{"compound": "OH-terminated amorphous HfO2 (6.7 OH nm⁻²)", "system": "surface Hf atom (bonded to 6 O, and to O of the adsorbate; 3.0 Å below the adsorbate-free surface's top heavy atom) beside the adsorbed product of the step O-AlMe2* + H2O → O-AlMe(OH)* + CH4 (earlier: AlMe3 monomer binds at O-H and loses Me as CH4), adsorbate coverage of 0.84 per nm²", "method": "PBEsol ΔSCF on r2SCAN+rVV10 geometries", "remark": "its lab check passed, but had no case like this; one small patch, and a learned potential made the glass; the product may have lower forms; less sure for a transition metal in a compound", "ΔEB(Hf 4f7/2) relative to the substrate line [eV]": 0.45}
{"compound": "Cd/1T-TiS2 monolayer with one upper-face S monovacancy (one Cd atom, no substrate)", "method": "HSE06+rVV10 on r2SCAN+rVV10 geometries", "remark": "not checked against measurements", "permeation barrier through the sheet from the upper side, relative to the adsorption site where the atom lands [eV]": 2.49, "out-of-plane diffusion barrier across the sheet from the bottom side, from the landing site [eV]": 1.91}
{"compound": "uncovered (111) face of copper", "system": "O atom (bonded to C; O-C 1.17 Å; one of 6 alike) of intact adsorbed Co2(CO)8, adsorbate coverage of 1.14 per nm²", "method": "RPBE ΔSCF on r2SCAN+rVV10 geometries", "remark": "not checked against measurements; at best metastable, as a reacted form is lower", "core-level O 1s binding-energy shift (relative to O bonded to C in gaseous Co2(CO)8, a weighted mean over 7 such atoms, after adding the adsorbate-free surface's work function) [eV]": -3.29}
{"compound": "reaction Ru(hfac)2(CO)2* → Ru(CF3C(O)CC(CF3)O)(hfac)(CO)2* + H* on Ru(0001) precovered with 5.0 H per nm²", "system": "1.59 nm² cell, hfac: hexafluoroacetylacetonate", "method": "rev-vdW-DF2", "remark": "this method missed its lab check on clean surfaces' barriers; the search may have missed a lower arrangement of the layer", "transition-state energy relative to the adsorbed reactant [eV]": 0.87, "change in apparent activation energy relative to the clean surface, both measured from the gas phase [eV]": -0.06}
{"compound": "interstitial Cl in amorphous Ga-Zn-O with an Ga/Zn atomic ratio of 5/1", "system": "charge -1, as a chloride ion, with Cl bonded to Zn at 2.35 Å, Ga at 2.52 Å", "method": "r²SCAN", "remark": "a learned potential made the glass", "wavenumber of the highest harmonic normal mode of the defect in a frozen host [cm^-1]": 257, "net charge on that Cl (Bader partitioning) [e]": -0.68}
{"compound": "amorphous GaZnO_x (Ga/Zn = 1/2)", "system": "Zn atom (neighbours O at 1.89, 1.90 and 1.99 Å; nearest metal Ga at 3.02 Å; 4.55 Å from the defect) at an O vacancy with one H 2.1 Å away (charge 0; as H on metal; the missing O was bonded to 1 Ga and 3 Zn; the metals nearest to the vacant site are Ga at 1.7 Å, Zn at 2.1 Å, Zn at 2.4 Å, Zn at 2.4 Å and Zn at 3.3 Å)", "method": "HSE06 on r2SCAN geometries", "remark": "not checked against measurements; a learned potential made the glass; it may ionize in a larger cell; the isotropic part lacks core polarization; this form is never the stable one in HSE06", "Fermi contact term a_iso for ⁶⁷Zn [MHz]": 26.8, "zinc-67 principal hyperfine parameter A of smallest magnitude [MHz]": 26.2, "principal ⁶⁷Zn HFCC (middle in magnitude) [MHz]": 26.5, "zinc-67 principal hyperfine parameter A of largest magnitude [MHz]": 27.6}
{"compound": "θ-alumina", "space_group": "C2/m, monoclinic", "system": "substitutional hafnium on the aluminum site paired with substitutional magnesium on the aluminum site (Hf(Al)–Mg(Al)), charge +1, spin 1/2, on the Al site with 6 O at a mean 1.93 Å and the Al site with 6 O at a mean 1.93 Å, about C1 symmetry, nucleus: Al with 4 O at 1.73 to 1.83 Å, 1.83 Å from the atom with the most spin", "method": "PBEsol on HSE06 geometries", "remark": "HSE06, which gave the structure, may spread the hole too far", "²⁷Al quadrupolar coupling constant [MHz]": 7.92, "net spin within the atom's Voronoi cell [electrons]": -0.002}
{"compound": "pristine hexagonal La2O3(0001)", "system": "Cl atom (bonded to Si, and to La of the surface) of intact adsorbed SiMe3Cl, adsorbate coverage of 0.83 per nm²", "method": "r2SCAN ΔSCF on r2SCAN+rVV10 geometries", "remark": "not checked against measurements; at best metastable, as a reacted form is lower", "initial-state part of the Cl 2p3/2 shift (relative to Cl bonded to Si in gaseous SiMe3Cl) [eV]": 0.60}
{"compound": "3C-silicon carbide", "space_group": "F-43m, cubic", "system": "substitutional chlorine on the carbon site (Cl(C)), net charge +2, 1 unpaired e⁻, 1E20 defects/cc, temperature 300 K, relaxation-time approx., free-carrier scattering omitted", "method": "HSE06 (partly with r2SCAN force constants) + T-matrix and Boltzmann transport", "remark": "the same calculation in r2SCAN missed its lab check on dopants that give free carriers; the defect's scattering is probably a little low; leaves out scattering by the defect's spin or reorientation; may not be converged in the phonon mesh; from a small supercell, whose images affect the defect strongly", "phonon frequency f_50 at 50% of the accumulated κph [THz]": 2.4, "phonon mean free path Λ corresponding to a normalized cumulative thermal conductivity of 50% [nm]": 2200}
{"compound": "aqueous HF plus H3O⁺ etching step breaking the Si-O bond of Si(CH2CH2CF3)(CH3)2-OSiH3 (silylated oxide or low-k film cluster model)", "system": "3 extra explicit H2O, [preassociated etchant] = 1 M, direct route, no adduct", "method": "ωB97M-V/SMD//B3LYP-D4", "remark": "this method missed its lab check; the change with temperature is unreliable", "effective activation Gibbs energy at 80 °C (maximum rise above the lowest preceding minimum, reactants included) [kJ mol⁻¹]": 92.2, "log10 of the pseudo-first-order Eyring rate constant per bond in s⁻¹ at 80 °C and 1 mol/L preassociated etchant": -0.8}
{"compound": "W2N", "space_group": "I41/amd", "system": "Mn migration by the interstitial mechanism", "method": "r²SCAN", "q_Bader(Mn) at the transition state [e]": 0.22, "magnetic moment of Mn at the transition state [Bohr magnetons]": 1.23, "defect relaxation volume in the saddle-point configuration [Å^3]": 17.8, "shortest Mn-N interatomic distance at the saddle point [angstrom]": 2.06, "shortest Mn-W interatomic distance at the saddle point [angstrom]": 2.13}
{"compound": "monoclinic (P21/c) ZrO2 with Ca on 3.12% of the cation sites and W on 3.12% of the cation sites", "system": "stress-free, one quasi-random Zr30CaWO64 cell", "method": "r2SCAN+rVV10", "mean static dielectric constant at fixed strain": 20.3, "ε_min^S (static, smallest principal value)": 16.4, "second-largest principal static permittivity at constant strain": 21.5, "largest eigenvalue of the static dielectric tensor at fixed strain": 23.1}
{"compound": "antipolar orthorhombic (Pbca) ZrO2 with Sc on 12.5% of the cation sites and compensating vacancies on 3.12% of the O sites", "system": "clamped to the polar phase's (001) plane at -2% biaxial strain, in its own lowest orientation, one quasi-random Zr28Sc4O62 cell", "method": "GGA-PBEsol", "remark": "not checked against measurements", "short lattice constant of the pseudocubic cell [angstrom]": 4.952, "bpc (apc ≤ bpc ≤ cpc) [angstrom]": 5.114, "longest cell edge in the pseudocubic setting [angstrom]": 5.235}
{"compound": "uncovered (111) face of rhodium", "system": "band of the rock of CH2 bonded to C and Zn (one mode per cell) at the reacting site after the step ZnEt2 → ZnEt* + Et*, cell covering 1.0 square nanometres", "method": "GGA-PBEsol", "remark": "such values missed their lab check in r2SCAN+rVV10; the product may have lower forms", "ω_harm [cm^-1]": 590}
{"compound": "Si–O bond cleavage by H2O in the titanium silicate cluster Si(OH)3-OTi(OH)3 in aqueous solution", "system": "3 additional explicit water molecules, pure water, associative mechanism", "method": "ωB97M-V/C-PCM//B3LYP-D4", "remark": "this method missed its lab check; the metal has fewer neighbors than in many solids, so may react far more easily than its film; the metal may hold too few waters; forms with a further bridge, which can be much lower, were left out", "log10 of the per-bond transition state theory rate in s⁻¹ at 25 °C in pure H2O": 0.5}
{"compound": "Si(100)-(2×1), with one NH2 and one H on each dimer, and every NH2 on the same side of the row", "system": "etch step (*Si)2(*SiH)Si(NH2) + H2O(g) + H2O(g) → (*Si)2Si(NH2)(OH) + *SiH2 + H2O(g) (H2O breaking the Si-Si dimer bond, with a second H2O as the proton's relay), 1.18 nm² cell", "method": "rev-vdW-DF2//r2SCAN+rVV10", "remark": "not checked against measurements", "total binding energy of the two coadsorbed reactants relative to the free molecules and surface (negative if bound) [eV]": -1.10, "ΣE(isolated products) − ΣE(isolated reactants) [eV]": -0.90, "reaction energy ΔEr (free reactants to adsorbed products, desorption excluded) [eV]": -1.35, "energy required to desorb the volatile reaction product [eV]": 0.45}
{"compound": "HfC (hafnium carbide)", "space_group": "Fm-3m, cubic", "system": "substitutional cobalt on the carbon site (Co(C))", "method": "PBEsol on r2SCAN geometries", "remark": "not checked against measurements", "solution energy of Co relative to bulk Co and diamond [eV]": 4.84}
{"compound": "the reaction Ru(CH3)Cl(CO)3* + H* → RuCl(CO)3* + CH4* on Al/Ru-terminated RuAl(110)", "method": "r2SCAN+rVV10//rev-vdW-DF2", "remark": "the same calculation in rev-vdW-DF2 missed its lab check; a much lower path may exist; the slab's lower magnetic state isn't used", "activation energy relative to the separately adsorbed reactants [eV]": 2.01}
{"compound": "ZB gallium arsenide", "system": "lithium in an interstitial position (Li(i)), q = +1", "method": "r2SCAN + T-matrix", "remark": "not checked against measurements; the defect's scattering is probably a little low; a charged defect's resonance can depend on the cell's size", "lowest resonance frequency of phonon scattering from scattering phase shifts, sharp and broad resonances alike [THz]": 3.5}
{"compound": "MgO", "space_group": "Fm-3m", "system": "Fe on Mg's site, charge 0, spin 2, about C2h symmetry, nucleus: O with 5 Mg at 2.10 to 2.12 Å and 1 Fe at 2.12 Å, 2.12 Å from the atom with the most spin, mean of 2 alike", "method": "r2SCAN on HSE06 geometries", "¹⁷O NQCC [MHz]": -0.87, "net spin within the atom's Voronoi cell [electrons]": 0.072}
{"compound": "amorphous indium gallium zinc oxide with an atomic ratio of In:Ga:Zn = 1:4:1", "system": "O atom (bonded to 3 In and 1 Ga; 2.83 Å from the defect) at an O vacancy (charge 0; the missing O was bonded to 2 Ga; nearest metals Ga at 1.7 Å, Ga at 1.7 Å, Zn at 2.7 Å, Ga at 2.9 Å and Zn at 3.1 Å)", "method": "HSE06 on r2SCAN geometries", "remark": "such values missed their lab check; a learned potential made the glass", "C_Q (e²qQ/h) of ¹⁷O [MHz]": 2.36}
{"compound": "the first transition state in the aqueous oxidation of the Ge-Ge bond of Ge(OH)2-Ge on an edge of a ten-atom cage cut from germanium and capped with H, as on a (100) face (a cluster model of germanium) by peracetic acid", "system": "3 further explicit waters, etchant at 1 mol/L, multistep oxidation; at this point: Ge-O forms and 2 H transfers", "method": "B3LYP-D4/C-PCM", "Ge–Ge_LG distance (LG: leaving group) [angstrom]": 2.461, "imag. freq. (abs. value) [cm^-1]": 753, "length of the forming Ge–O bond [angstrom]": 2.436, "entering group–reaction centre–leaving group angle [degrees]": 79}
{"compound": "H atom transfer from adsorbed CH2CHCHC to the Al-terminated Ni2Al3(10-11) surface, leaving CHCHCHC*", "method": "r2SCAN+rVV10//rev-vdW-DF2", "remark": "the same calculation in rev-vdW-DF2 missed its lab check", "transition-state energy relative to the adsorbed reactant [eV]": 0.95}
{"compound": "Ru diffusion along the coincidence interface of Mo(110) with Ti-terminated TiN(111)", "system": "matched at 14:13 surface cells, rotated by 0.8°, TiN strained by 0.2% and -2.7%", "method": "GGA-PBEsol", "remark": "the same calculation in r2SCAN missed its lab check; an idealized interface", "E_segr vs the solute in its ground-state site in bulk Mo (<0 = bound) [eV]": -0.59}
{"compound": "ferroelectric lithium tantalate", "system": "arsenic in an interstitial position (As(i))", "method": "r²SCAN", "remark": "the guest may have taken a host atom's site", "net atomic charge of As from Bader analysis, defect charge state +5 [e]": 2.86}
{"compound": "NiSi2", "space_group": "Fm-3m", "system": "randomly placed Cl atoms on Si sites, 2.9 per 100 lattice sites, or 4% of the Si sites, atoms at rest, averaged over directions", "method": "PBEsol + Kubo-Greenwood", "remark": "many defects may have changed form on relaxing", "ρ0 [micro-ohm cm]": 60.8, "concentration-normalised residual resistivity of the defects [μΩ cm per % of sites]": 21}
{"compound": "SiHCl* → SiH* + Cl* on Si/Ti-terminated Ti5Si3(0001)", "method": "harmonic transition-state theory on rev-vdW-DF2", "remark": "this method missed its lab check on barriers; the program warned about an electronic state; no saddle, and the path may rise further", "log₁₀ of the forward rate constant kf (s⁻¹) at 200 °C": 11.4, "log₁₀ of the forward rate constant kf (s⁻¹) at 300 °C": 11.6, "log₁₀ of the forward rate constant kf (s⁻¹) at 400 °C": 11.8, "log10 of the reverse rate coefficient in s⁻¹ per surface site at 300 °C, for unit coverages of the reacting species": 2.0}
{"compound": "InAl7N8", "space_group": "Cm", "system": "Pd on Al's site, an ordered alloy, on the 2a site with 4 N neighbours at a mean 1.91 Å", "method": "DD-RSH-CAM", "nearest-neighbour distance dNN of Pd (neighbour: N), charge -1 [angstrom]": 2.16, "Δr(Pd) from the lattice site, q = -1 [angstrom]": 0.02, "nearest-neighbour distance dNN of Pd (neighbour: N), charge -2 [angstrom]": 2.19, "Δr(Pd) from the lattice site, q = -2 [angstrom]": 0.09, "nearest-neighbour distance dNN of Pd (neighbour: N), charge -3 [angstrom]": 2.24, "Δr(Pd) from the lattice site, q = -3 [angstrom]": 0.46}
{"compound": "Si2H6* → SiH3SiH2* + H* on Ni/Si-terminated NiSi(111) with 1.3 iPr-amd per nm²", "system": "1.54 nm² cell, iPr-amd: N,N'-diisopropylacetamidinate", "method": "rev-vdW-DF2", "remark": "this method missed its lab check on clean surfaces' barriers; the layer rearranges into a higher form than its reference, and a lower one may exist; the barrier may be far too high, as the top wasn't joined to the reactant; any barrier to entering the layer is left out; no saddle, as the path falls straight to the products", "apparent activation energy along the proposed path, relative to the reactant in the gas phase [eV]": -0.17}
{"compound": "glassy In2O3", "system": "In atom (neighbours O at 2.08, 2.19, 2.20, 2.24 and 2.29 Å; H at 1.90 Å; nearest metal In at 3.18 Å; 1.9 Å from the defect) at interstitial H (charge -1; as H on metal; nearest metals In at 1.9 Å, In at 2.0 Å, In at 2.9 Å, In at 3.3 Å and In at 3.4 Å)", "method": "r²SCAN", "remark": "such values missed their lab check, which had only other elements; a learned potential made the glass; the structure isn't a minimum in HSE06; usually not the lowest form at this charge", "¹¹⁵In NMR quadrupolar coupling parameter C_Q [MHz]": -218, "asymmetry parameter of the nuclear quadrupole interaction": 0.55}
{"compound": "H diffusion along the coincidence interface between Cu (111) and Ti (0001)", "system": "4:3 coincidence cell, rotation angle 30°, Ti strained by -0.6% and -0.6%", "method": "GGA-PBEsol", "remark": "the same calculation in r2SCAN missed its lab check; an idealized interface; the defect probably lies lower away from the interface", "activation energy for migration of interstitial H along [-101] [eV]": 0.35, "activation energy for migration of interstitial H along [1-21] [eV]": 0.35}
{"compound": "β-phase Si3N4 (0001) surface with areal densities of 6.0 NH2/nm² and 6.0 NH/nm²", "system": "band of the antisymmetric Si-N stretch of NH bonded to two Si (the higher in wavenumber of 2 such; one mode per cell) at the reacting site after the step N-H* + Si(nPr)Cl3 → N-Si(nPr)Cl2* + HCl, cell covering 1.5 square nanometres", "method": "GGA-PBEsol", "remark": "not checked against measurements; the product may have lower forms; rough, from few k-points", "integrated IR absorption intensity per cell, summed over both in-plane polarisations [km/mol]": 46}